First-principles data

Crystal	Symmetry	System	Method	Remark	Result
cubic diamond (C)	-	Mg_C–Be_C pair, charge -1, spin 1/2, about Cs symmetry, nucleus: C with 4 C at 1.49 to 1.55 Å, 1.49 Å from the atom with the most spin	r2SCAN on HSE06 geometries	-	net spin on the atom (in its Voronoi cell) -0.005 electrons
amorphous InGaZnO_x (In/Ga/Zn molar ratio 5/1/6)	-	Zn atom (bonded to 3 O and 1 H; to 4 O without the defect; 1.74 Å from the defect) at an O vacancy holding two H (charge +2; as one H on metal and a hydroxyl; the missing O was bonded to 4 Zn; nearest metals Zn at 1.9 Å, Zn at 1.9 Å, Zn at 2.0 Å, Zn at 2.0 Å and Ga at 3.6 Å)	LAK on r2SCAN geometries	such values missed their lab check; a learned potential made the glass	quadrupole coupling C_Q of ⁶⁷Zn -20.9 MHz
β-Ga2O3	C2/m, #12	H_i–V_Ga pair, Ga site with O coordination number 4 and average bond distance 1.84 Å, supercell moment 1 μB for charge -1, 0 μB for charge -2, metastable atomic arrangement for charge -2	HSE06 + one-dimensional multiphonon theory	such values missed their lab check badly, and real capture can be far faster	direct multiphonon capture cross-section at 300 K (electron capture at charge -1) 1.9e-18 cm²; direct multiphonon capture cross-section at 150 K (electron capture at charge -1) 3.9e-19 cm²; direct multiphonon capture cross-section at 450 K (electron capture at charge -1) 4.5e-18 cm²; direct multiphonon capture coefficient at 300 K (electron capture at charge -1) 4.2e-11 cm³/s; activation energy of the capture cross-section near 300 K (electron capture at charge -1) 0.06 eV
hydrolytic cleavage of the tin–oxygen bond of the SnO model compound Sn(OH)-OSnOH by H3O⁺ in aqueous acid	-	3 additional explicit water molecules, 1 M etchant, hydrolysis	PBE0-D3(BJ)/SMD//B3LYP-D4	this method missed its lab check; no saddle was found, so a constrained structure stands in for it; includes the metal's uptake of water; the metal may hold too few waters; forms with a further bridge, which can be much lower, were left out	Gibbs energy of the transition state relative to the separated reactants (Sn-O forms and Sn-O breaks, 25 °C) -68.6 kJ/mol
OH/NH-terminated β-Si3N4(0001) (6.0 OH nm⁻², 6.0 NH nm⁻²)	-	loss peak (mostly the N-H stretch of hydrogen-bonded NH bonded to two Si) in the infrared difference spectrum (after less before, reacting groups only, field normal to the surface, 20 cm-1 line width) of the step O-H* + SiMe3(NMe2) → O-SiMe3* + HNMe2, lateral cell size 1.5 nm²	r2SCAN+rVV10	such values missed their lab check in r2SCAN+rVV10; the product may have lower forms	harmonic wavenumber 3406 cm-1
alpha-quartz SiO2	-	Li_i–N_O pair, net spin moment: 1 μB for charge -1, 0 μB for charge -2, metastable defect configuration for charge -2	HSE	one charge is never the lowest (negative U); the pair isn't bound at some charges; from an extrapolated curve; such barriers missed their lab check, and real ones can be far lower	Marcus capture barrier (electron capture at charge -1) 0.27 eV
Cl-covered Si0.5Ge0.5(100)(2×1) (two Cl per dimer, one on each atom)	-	one impact of a neutral 25 eV Xe atom, normal incidence, impact parameter 0.53 Å to Cl (2.0 Å above the top) and 1.22 Å to Ge (at the top), slab at 0 K, depths below the host's highest atom, negative above it	r2SCAN molecular dynamics	the slab is thin for this impact; one trajectory, not a mean	depth of the projectile (at 1.3 fs) -6.06 Å; depth of the projectile (at 11.6 fs) -5.44 Å; depth of the projectile (at 22.3 fs) -4.79 Å; depth of the projectile (at 33.4 fs) -4.14 Å; depth of the projectile (at 46.2 fs) -3.51 Å; depth of the projectile (at 67.8 fs) -2.89 Å
wurtzite AlN	P6_3mc, #186	H_i–Ga_Al pair, charge -1, Cs symmetry, local vibrational mode: the 2nd highest of 3	r²SCAN	-	isotope shift of the harmonic wavenumber (D in place of the defect's H) -477.8 cm-1; harmonic H/D wavenumber ratio (D in place of the defect's H) 1.391
TiN	Fm-3m, #225	ordered alloy formed by replacing 1 out of every 8 Ti atoms with Hf, neutral Ti7HfN8 cell of symmetry Fm-3m, in tension along [100], other stresses relaxed	RPBE	-	true tensile stress (at 15% tensile strain) 27.2 GPa; true tensile stress (at 17.5% tensile strain) 26.4 GPa
bare iridium (111) substrate	-	loss peak (mostly the C-H stretch of CH3 bonded to N; the higher in wavenumber of 2 such) in the infrared difference spectrum (after less before, reacting groups only, field normal to the surface, 20 cm-1 line width) of the step SiMe3* → SiMe2* + Me* (earlier: SiMe3(NMe2) dissociates at its bond to NMe2), lateral cell size 1.0 nm²	r2SCAN+rVV10	not checked against measurements; the product may have lower forms	infrared intensity lost (per cell, as that of one line of the same height) 2.1 km/mol
cleavage of the Si–Sb bond between SiF3 and SbH2 by OH⁻ (aq), cluster model of antimony-doped Si	-	3 extra explicit H2O, [etchant] = 1 M, associative pathway	ωB97M-V/C-PCM//B3LYP-D4	this method missed its lab check	Gibbs energy barrier at 25 °C (largest rise from the reactants or any minimum reached first) 44.3 kJ/mol; log10 of the Eyring rate per bond in s⁻¹ (25 °C, 1 mol/L of etchant) 5.0
baddeleyite-type HfO2	-	Ta_Hf–Sr_Hf pair, charge 0, spin 1/2, about C1 symmetry, nucleus: Hf with 7 O at 1.97 to 2.41 Å, 2.09 Å from the atom with the most spin	HSE	-	net spin on the atom (in its Voronoi cell) -0.013 electrons; net s spin on the atom (in its PAW sphere) -0.001 electrons; net p spin on the atom (in its PAW sphere) -0.001 electrons; net d spin on the atom (in its PAW sphere) -0.013 electrons
tetragonal P42/nmc Hf0.5Zr0.5O2 with Tb substituting 6.25% of the cation sites and charge-compensating vacancies on 1.56% of the O sites	-	no applied stress, one SQS realization with cell contents Hf15Zr15Tb2O63	r2SCAN+rVV10	-	volume per cation site 33.47 Å³
periclase (MgO)	-	Cu_Mg, charge 0, spin 1/2, about D4h symmetry, nucleus: O with 1 Cu at 2.03 Å and 5 Mg at 2.11 to 2.17 Å, 2.03 Å from the atom with the most spin, mean of 2 alike	HSE	-	isotropic ¹⁷O hyperfine coupling a -37.2 MHz; axial ¹⁷O hyperfine coupling b (A∥ = a + 2b) -12.9 MHz; quadrupole coupling eQVzz/h of ¹⁷O -2.74 MHz; field-gradient asymmetry η 0.00; net spin on the atom (in its Voronoi cell) 0.070 electrons; net s spin on the atom (in its PAW sphere) 0.005 electrons
Ge(110), with one H on each top Ge atom	-	etch step (*Ge)GeF3 → *GeF + GeF2(g) (GeF2 leaving; once the site has reacted with 2 HF), 1.36 nm² cell	rev-vdW-DF2//r2SCAN+rVV10	r2SCAN+rVV10 missed its lab check on desorption; may include the relief of strain in an etched pit	reaction energy (to the separated products) -0.04 eV
amorphous In-Ga mixed oxide with a molar In-to-Ga ratio of 1:5	-	O atom (neighbours Ga at 1.86 Å (which has 4 O), Ga at 1.88 Å (5 O), Ga at 2.20 Å (5 O)), pristine, quenched model 8, 1 eV broadening, energies calibrated against the measured ZnO peak	LAK with a full core hole on r2SCAN geometries	not checked against measurements; a learned potential made the glass	peak cross-section of the O K-edge absorption (1st of 4 peaks) 1.42 Mb; peak cross-section of the O K-edge absorption (2nd of 4 peaks) 0.70 Mb; peak cross-section of the O K-edge absorption (3rd of 4 peaks) 0.53 Mb; peak cross-section of the O K-edge absorption (4th of 4 peaks) 0.47 Mb